First-principles data

When AgSO3 (space group P21/m) is calculated with HSE06 (remark: doubtful: this method may have relaxed the cell to another structure than the given one), the wavenumber of the lowest-lying optical phonon at the Brillouin zone centre (negative if imaginary) is -453.6 cm^-1.
When La1 Sn1 Y2 (space group P4/mmm) is calculated with PET-MAD-S 1.6 (machine-learned potential), the wavenumber of the lowest-lying optical phonon at the Brillouin zone centre (negative if imaginary) is 84.92 cm^-1.